Calculated properties

Q: What does CCSD(T)//ωB97X-D3(BJ) give for the gas-phase ion-pair formation e⁻ + Sn(SH)3 → Sn(SH)2⁺ + SH⁻ + e⁻ (remark: not checked against measurements)?
A: The thermodynamic threshold energy at 0 K is 7.81 eV.

Q: What does B2GP-PLYP-D3(BJ)//ωB97X-D3(BJ) give for the gas-phase dissociative ionization e⁻ + Si(NMe2)2(NEtMe) → Si(NMe2)2 + NEtMe⁺ (rearranged) + 2 e⁻ (remark: not checked against measurements)?
A: The thermodynamic threshold energy at 0 K is 7.17 eV.